r²SCAN predicts that TiSnSi$_{2}$O$_{8}$ (Pmmm, No. 47) (remark: doubtful: the cell and its end members may not have kept one structure) has an energy of mixing from TiSiO4 and SnSiO4 in the Pmmm structure of 14.94 meV/atom.